First-principles data

crystal; symmetry; case; theory; remark; result; lab value
Ge3LaRu; I4mm, No. 107; neutral lanthanum vacancy (V_La), 25-atom cell, from the pure elements; N12; doubtful: it includes the strain energy of another functional's geometry; defect formation energy 5.46 eV; -
(100) SrZn3 surface; Pmmn, No. 59; 10.7 Å film; PBEsol; -; surface energy 0.87 J/m²; -
AlF5Tl2; Cmcm, No. 63; cadmium dopant on a thallium site (Cd_Tl), 1 in 8; PBEsol; -; "net spin moment of the cell 1 μB; largest spin moment on one atom 0.258 μB"; -
MgCdSeTe; R3m; Zn substituting for Cd, 6.25% Zn; HSE06; -; "lattice constant a 4.426 Å; lattice constant c 21.71 Å; mean distance from the doped site to its 4 nearest neighbours 2.604 Å; change in volume per atom -0.649 %"; -
Mg5Ni; P-62m, No. 189; -; r²SCAN; -; "lattice constant a 5.246 Å; lattice constant c 4.766 Å"; -
germanium diselenide; I-42d, No. 122; tin dopant on a germanium site (Sn_Ge), 1 in 10; HSE06; -; "computed widest gap near the Fermi level 2.592 eV; computed gap between filled and empty levels 2.592 eV"; undoped GeSe2 (amorphous): optical gap = 2.24 eV (298 K, approximate)
Hf3Sb4Ta; R3, No. 146; -; r2SCAN+SOC; -; energy of formation -0.46 eV per atom; -
ordered MgZr0.5Ti0.5O3; P4mm, No. 99; vanadium dopant on a titanium site, 1 in 4; r²SCAN; -; net spin moment of the cell 1 μB; -
AlInN2; Cmmm; -; vdW-DF-cx; -; elastic Debye temperature 475.2 K; -
NiV; -; (110) film, about 9 Å thick ({100} on the underlying cubic axes), with Pd for the outermost Ni; PBEsol; -; work function 4.74 eV; -
Al4InSr2Zn3; P-4m2, No. 115; -; r²SCAN; -; "lattice constant a 4.381 Å; lattice constant c 11.25 Å"; -
TaNb2C3; C2/m; -; HSE06; -; density of states within about 0.4 eV of the Fermi level 0.280 states/eV per atom; -